First-principles data

We ran DFT (r2SCAN) on a (110) slab of Cr3NTa3 [Fd-3m, cubic] and found that its surface energy γ is 2.83 J m-2.

We ran an independent-particle absorption spectrum (r²SCAN+rVV10, shifted to HSE06's gap) on La2N2S [C2/c, monoclinic] (gap: HSE06, wavelength: 589, thickness: 500) and found that its calculated optical absorption edge minus bandgap is 0.20 eV, its refractive index n (λ = 589 nm) is 3.14 and its birefringence at 589 nm is 0.228.

We ran DFT (r2SCAN) on PdPt6Sb [Fm-3m, cubic] and found that its D_calc is 18.33 g cm⁻³, its E_coh per atom is 5.21 eV/atom and its electronic DOS g(E_F) is 0.93 per eV per atom.

We ran DFT (r2SCAN) on the neutral Pt vacancy (V_Pt) in GePtSc2 [P21/m, monoclinic] and found that its net moment change per monovacancy (ΔM_vac) is 0.75 μ_B.